DFT results

alpha-GeSe, Be atom occupying a Ge lattice site by DD-RSH-CAM → r_min(Be–Se), charge state q = 0 2.12 angstrom, displacement of Be from the lattice site in charge state 0 1.01 angstrom